AcAlO3 (Pm-3m, no. 221)
functional: a calculation of effective masses (r2SCAN on HSE06's structure, without spin-orbit coupling)
electron effective mass in the lightest direction: 0.45 m_e
effective electron mass mn* in the direction of largest mass: 0.45 m_e
conduction-band density of states effective mass: 0.71 m_e
CB to CB+1 separation ΔE at the CBM k-point: 0.00 eV
smallest vertical gap to the next band up among states near the conduction band edge: 0.00 eV
splitting between the spin-up and spin-down conduction band minima: 0.00 eV

Zr3GeO8(0 0 1) surface (I-42m, no. 121)
functional: DFT-r2SCAN
remark: with the H2O split
E_ads (H2O, metal/metalloid ion site): -1.27 eV
cation-site adsorption energy of H2O relative to that of NH3: -0.09 eV

CrB-type SrSi (Cmcm)
functional: r2SCAN+rVV10
magnetic moment: 0.00 Bohr magnetons per atom

Sr2Cr3As2O2 (I4/mmm, no. 139)
functional: DFT-r2SCAN
mass per unit volume: 5.57 g/cm3
formation energy ΔEcp relative to the most competing phases: -28 meV per atom
crystal binding energy relative to isolated atoms: 4.39 eV per atom
D(EF): 0.37 per eV per atom